Simulation summary

copper in Fm-3m, Ru randomly substituted for Cu, 12.0 per 100 lattice sites by r2SCAN on PBEsol geometries → rough share of the projected density of states at the Fermi level (on Cu) 51 %, rough share of the projected density of states at the Fermi level (on Ru) 49 %